Simulation summary

Calculations on Fe2AlSn (P6/mmm) with DFT (r2SCAN) (remark: the magnetic order is undecided) yield a magnetic moment per atom of 0.53 Bohr magnetons per atom.

Calculations on BaMnTaO5 (P-1) with r2SCAN+U yield a crystallographic density Dx of 6.87 g/cc and an energy above the convex hull of competing phases of 18 meV per atom.

With DFT (r2SCAN), we obtain for the palladium indium antimonide Pd2InSb (Pmn2_1) a volume of 19.5 Å³/atom.

With hybrid DFT (HSE06), we obtain for the lanthanum technetium oxide La2Tc3O9 (Pmma) a formation enthalpy of -2.32 eV atom⁻¹.

Calculations on Ge2B2O7 (C2/m) with hybrid DFT (HSE06) yield a computed lowest direct bandgap of 4.93 eV.

With r2SCAN+rVV10, we obtain for the titanium tungsten oxide Ti2WO7 (P1) (spin-paired calculation) a formation enthalpy of -2.90 eV atom⁻¹.

Calculations on the strontium aluminum carbide SrAlC2 (R-3m) with hybrid DFT (HSE06) yield a computed lowest direct bandgap of 2.21 eV.

Calculations on the tantalum niobium nitride TaNb2N5 (Cmcm) (against: water) with G0W0 from r2SCAN yield a computed Eg^QP (G₀W₀) of 1.58 eV.

With DFT (r2SCAN), we obtain for the strontium scandium vanadium oxide Sr4ScV3O12 (Im-3m) a volume of 11.8 Å³/atom.

With DFT (r2SCAN), we obtain for Sr2TeO5 (I4/mcm) a volume of 15.9 Å³/atom.

Calculations on TiSeF8 (P-1) with r2SCAN+rVV10 yield a formation enthalpy of -2.75 eV atom⁻¹.

Calculations on Ni4GaAl2 intermetallic (I4/mmm) with the RPA on formation and cohesion (on r2SCAN's orbitals) yield a formation energy E_f at the RPA level of -0.47 eV atom⁻¹ and a RPA cohesive energy of 4.21 eV atom⁻¹.